Computed values

compound	symmetry	system	functional	remark	result	measured
orthorhombic HfO9Pb3Zr2	Cmmm	-	LDA	doubtful	directionally averaged hole effective mass (harmonic mean) 0.465 m0	-
cubic CaMoO3	-	under an applied pressure of 12 GPa	PBEsol	without LO-TO splitting	highest-frequency Γ mode without LO–TO splitting 797 1/cm	-
Ag2ZnSnS4	I-42m	-	r2SCAN	-	volume 22.9 Å^3/atom	-
rhombohedral F3Fe	R-3c	-	rSCAN	-	maximum atom-resolved spin moment 4.046 Bohr magnetons	ordered moment = 4.45 μB (rhombohedral, for Fe, neutron diffraction)